Ba3Te2Br in C2/m, no. 12 by r2SCAN+rVV10 -> E_form -2.1 eV atom⁻¹